Crystal	Symmetry	Case	Functional	Remark	Result
low-pressure Mg3BN3	-	Pt dopant on a B site, substituted fraction x = 1/6	DD-RSH-CAM	doubtful	computed largest Eg near the Fermi energy 1.648 eV; computed E_gap (HOMO-LUMO) 1.648 eV
Ni6InSn	P-6m2	neutral vacant Ni site (site 2 of 2), 24-atom supercell, referenced to the pure elements	PET-OMat-S (machine-learned potential)	-	E_form 0.83 eV
carlfriesite (CaTe3O8)	-	P dopant on an O site (site 2 of 4), substituted fraction x = 1/16	DFT (LDA)	-	net μ_spin per cell 0.993 μ_B; highest spin moment of any atom 0.287 μ_B
rhombohedral KNbO3	-	As dopant on an O site, substituted fraction x = 1/21	DFT (r2SCAN)	-	unit-cell edge length a 6.082 Å; c-axis lattice parameter 7.242 Å; avg. dopant–NN distance (2 neighbors) 2.595 Å; atomic volume change ΔΩ/Ω0 10.25 %
RbHgTlCl6 (11-20)	P312	13.6 Å slab	HISS	-	conduction band minimum below the vacuum level 4.72 eV
NaNiO2 (010)	Pmmn	11.3 Å slab	hybrid DFT (HSE06)	doubtful: a missing or small moment may come from starting with too little spin, or none	work function Φ 4.72 eV
BaSbAsO6 (11-20)	P312	7.7 Å slab	DFT (LDA)	doubtful: it includes the strain energy of another functional's geometry	surface energy γ 1.20 J/m2
In2AlGa3Se6	Cm	-	r2SCAN+D3(BJ)	-	cell volume per atom 26.4 Å³/atom